Simulation summary

| Compound | Symmetry | Functional | Result |
|---|---|---|---|
| PdAuAl | Cmcm, No. 63 | r²SCAN | interband ε2 (0.5 eV) 32; interband ε2 (0.75 eV) 26; interband ε2 (1 eV) 24; interband ε2 (1.25 eV) 18; interband ε2 (1.5 eV) 14; interband ε2 (2 eV) 5.5 |
| La5InAl5 | P-6m2 | r²SCAN | interband ε2 (0.5 eV) 65; interband ε2 (0.75 eV) 44; interband ε2 (1 eV) 40; interband ε2 (1.25 eV) 37; interband ε2 (1.5 eV) 30; interband ε2 (2 eV) 24 |
| Sc₂Rh₂In | Immm, No. 71 | r²SCAN | interband ε2 (3 eV) 17; interband ε2 (5 eV) 7.9 |
| Hf2AgC | Cmcm | r²SCAN | interband ε2 (3 eV) 9.8; interband ε2 (5 eV) 7.3 |
| Ti₅MoIr₆ | Immm, No. 71 | r²SCAN | interband ε2 (3 eV) 26; interband ε2 (5 eV) 15 |
| CoRh₂Te₆ | C2/m, No. 12 | r²SCAN+rVV10 | interband ε2 (0.5 eV) 38; interband ε2 (0.75 eV) 26; interband ε2 (1 eV) 22; interband ε2 (1.25 eV) 21; interband ε2 (1.5 eV) 20; interband ε2 (2 eV) 20 |
| Ba₂Ag₄GeSb₃ | P-4m2, No. 115 | r²SCAN+rVV10 | interband ε2 (3 eV) 13; interband ε2 (5 eV) 7.1 |
| Sr₂ZnIn | P4/mmm, No. 123 | r²SCAN | interband ε2 (3 eV) 4.2; interband ε2 (5 eV) 4.6 |
| AgZr₄S₈ | F-43m, No. 216 | r²SCAN | interband ε2 (3 eV) 7.4; interband ε2 (5 eV) 7.4 |
| HfZrPt₄Al₂ | P-6m2, No. 187 | r²SCAN | interband ε2 (0.5 eV) 24; interband ε2 (0.75 eV) 15; interband ε2 (1 eV) 8.1; interband ε2 (1.25 eV) 12; interband ε2 (1.5 eV) 16; interband ε2 (2 eV) 11 |
| SrMg₆Cu₆ | Immm, No. 71 | r²SCAN | interband ε2 (3 eV) 6.5; interband ε2 (5 eV) 3.2 |
| CaHfCu₂ | P4/mmm, No. 123 | r²SCAN | interband ε2 (3 eV) 7.9; interband ε2 (5 eV) 8.3 |
| Mo₂RuPd | I4/mmm, No. 139 | r²SCAN | interband ε2 (3 eV) 27; interband ε2 (5 eV) 9.9 |
| Au₂Be | I4/mmm, No. 139 | r²SCAN | interband ε2 (0.5 eV) 44; interband ε2 (0.75 eV) 36; interband ε2 (1 eV) 32; interband ε2 (1.25 eV) 20; interband ε2 (1.5 eV) 9.1; interband ε2 (2 eV) 3.9 |
| HfTaC2 | R-3m | r²SCAN | interband ε2 (0.5 eV) 47; interband ε2 (0.75 eV) 14; interband ε2 (1 eV) 8.7; interband ε2 (1.25 eV) 6.7; interband ε2 (1.5 eV) 5.3; interband ε2 (2 eV) 4.5 |
| Ba3Au4Bi4 | Immm | r²SCAN+rVV10 | interband ε2 (0.5 eV) 30; interband ε2 (0.75 eV) 22; interband ε2 (1 eV) 23; interband ε2 (1.25 eV) 21; interband ε2 (1.5 eV) 20; interband ε2 (2 eV) 18 |